Calculated properties

Na2Li2SrP2 (R-3m) / HSE12s / calculated direct band gap 1.880 eV
Pt8Te(001) (I4/mmm), film thickness 4.0 Å / r2SCAN meta-GGA / average nearest-neighbor distance 2.670 angstrom / slab thickness between the outermost nuclei 2.341 angstrom / minimum distance between any two atoms 2.641 angstrom
Cs2CdAsH (P21/m) / HLE17 / calculated direct band gap 2.009 eV
CaIrCoSi2(100) (I-4m2), film thickness 7.9 Å / PET-OMat-S (machine-learned potential) / surface energy σ 1.73 J/m2
Zr6FeZn (C2/m) / HSE06 hybrid DFT / density of states N(E) averaged over approximately EF ± 0.4 eV 0.791 states/eV per atom / spin polarization near EF -8.61 % / maximum local spin moment 2.527 μ_B
Zr2TiN(100) (Immm), film thickness 4.9 Å / MACE-MPA-0 (machine-learned potential) / surface energy σ 1.92 J/m2
TiMoGe4(110) (F222), film thickness 8.5 Å / HSE06 hybrid DFT (remark: doubtful) / calculated bandgap 0.22 eV
Fe3N2 (Pnma) / HSE06 hybrid DFT (remark: doubtful: it includes the strain energy of another functional's geometry) / enthalpy of formation 0.21 eV per atom
RhPd6Pt2 (Immm) / HSE06 hybrid DFT / V/N 14.8 Å³/atom
LiSrBi (P4/nmm) / MVS / hole effective mass (harmonic mean over directions) 0.289 m₀
K2PbSnAs2(11-20) (P3m1), film thickness 10.5 Å / DFT (PBEsol) / calculated direct band gap 0.467 eV
ScPt2Ga7 (Fmmm), Sn substituting for Ga (12-fold site), 1 in 21 / rev-vdW-DF2 (remark: doubtful: it includes the strain energy of another functional's geometry) / substitutional energy 0.60 eV
monoclinic gallium(III) oxide / HSE12 / calculated maximum bandgap in the neighbourhood of the Fermi energy 4.803 eV / calculated gap between the highest occupied and lowest unoccupied levels 4.803 eV; vs observed: band gap = 4.9 eV (monoclinic)
zircon-type cerium(IV) silicate(100), film thickness 10.5 Å / HSE06 hybrid DFT / calculated bandgap 3.09 eV
Sn3GeSi10 (Cm) / DFT (PBEsol) / density of states N(E) averaged over approximately EF ± 0.4 eV 0.124 states/eV per atom
Hg3ZnTe4 (Pc) / DFT-LDA (remark: doubtful: so small a gap may close between the k-points) / calculated bandgap 0.02 eV
CuGeNO(010) (Pmc21), film thickness 13.5 Å / TASK / EA 3.87 eV
IrRu4Ni3 (P2/m) / r2SCAN meta-GGA / unit cell dimension a 4.489 angstrom / lattice parameter b 2.638 angstrom / c 8.661 angstrom / mass density 12.68 g/cm^3 / average nearest-neighbor distance 2.586 angstrom / average bond length from Ir to its 12 closest atoms 2.619 angstrom
In2TiZnN (P4/mmm) / HSE06 hybrid DFT / calculated bandgap 0.00 eV
V7Pt (Im-3m), Cu-on-Pt substitution (Cu_{Pt}), substituted fraction x = 1/4 / r2SCAN meta-GGA / density of states N(E) averaged over approximately EF ± 0.4 eV 1.208 states/eV per atom
Fe6Pt2PdNi (P4mm), Ru-on-Fe substitution (Ru_{Fe}) (site 1 of 6), 4.17% Ru doping / SOGGA / density of states N(E) averaged over approximately EF ± 0.4 eV 0.964 states/eV per atom / spin polarization near EF -36.16 % / total spin moment ms of the cell 68.77 μ_B / maximum local spin moment 2.950 μ_B
HfPd2Cu (I4/mmm) / HSE06 hybrid DFT / calculated bandgap 0.00 eV
Ti4C3O (Cmmm), Ge-on-C substitution (Ge_{C}) (site 2 of 2), substituted fraction x = 1/12 / DFT-LDA / density of states N(E) averaged over approximately EF ± 0.4 eV 0.360 states/eV per atom
Sr2LaAg6, thin film exposing the (10-10) face, film thickness ca. 14 Å, Miller–Bravais indices {11-20} in the underlying hexagonal lattice / HSE06 hybrid DFT / calculated bandgap 0.00 eV